Calculated properties

- SrCd2Sb2 (P-3m1), +2.25% biaxial strain in the (10-10) plane: PET-OMat-S (machine-learned potential) energy relative to the unstrained cell 6.310 meV/atom, mean in-plane stress, positive in tension 1.387 GPa
- LiAuI4 (lithium gold iodide) (P2_1/c), +1.5% biaxial strain parallel to (001): PET-OMAD-S+D3(BJ) (machine-learned potential) energy relative to the unstrained cell 1.469 meV/atom, mean in-plane stress, positive in tension 0.522 GPa
- Al5As4Sb (I-4m2), +1% biaxial strain in the (001) plane, other dimensions held: GFN1-xTB (tight binding) energy relative to the unstrained cell 1.990 meV/atom, mean in-plane stress, positive in tension 1.379 GPa
- Ni3Cu3Sn2 intermetallic (Pm), uniaxial strain ∥ [001]: +1.5%: MACE-MPA-0 (machine-learned potential) energy relative to the unstrained cell 1.108 meV/atom, uniaxial stress, positive in tension 1.681 GPa
- MgCuP (Pnma), +1.5% shear strain between [100] and [001]: DFT-LDA energy relative to the unstrained cell 0.628 meV/atom, shear stress 0.943 GPa
- Hf3NbO8 (hafnium niobium oxide) (P-4m2), -1.6% biaxial strain parallel to (110): r2SCAN meta-GGA energy relative to the unstrained cell 8.247 meV/atom, mean in-plane stress, positive in tension -7.471 GPa
- Rb2KAsF6 (Fm-3m), +2.25% shear strain between [001] and [110]: PET-OMat-S (machine-learned potential) (remark: doubtful: this method may have relaxed the cell to another structure than the given one) energy relative to the unstrained cell -10.32 meV/atom, shear stress -0.010 GPa
- Ba3ZrSn2O9 (barium zirconium tin oxide) (P4/mmm), uniaxial strain ∥ [001]: -0.5%: PET-OMat-S+D3(BJ) (machine-learned potential) energy relative to the unstrained cell 0.283 meV/atom, uniaxial stress, positive in tension -1.238 GPa
- SnGeSi2O8 (P2/m), +1% uniaxial strain along [010]: DFT (PBE) energy relative to the unstrained cell 1.071 meV/atom, uniaxial stress, positive in tension 3.774 GPa
- ordered Cd0.5Zn0.5S (P3m1), uniaxial strain ∥ [0001]: -2.4%: DFT (PBEsol) energy relative to the unstrained cell 3.943 meV/atom, uniaxial stress, positive in tension -2.273 GPa
- ordered Si2.5Ge0.5C2 (I-4), +0.5% biaxial strain parallel to (001): rev-vdW-DF2 energy relative to the unstrained cell 0.633 meV/atom, mean in-plane stress, positive in tension 1.653 GPa
- Ni2GeSi (Pmm2), +2.4% uniaxial strain along [001]: DFT (PBEsol) (remark: doubtful) energy relative to the unstrained cell 5.607 meV/atom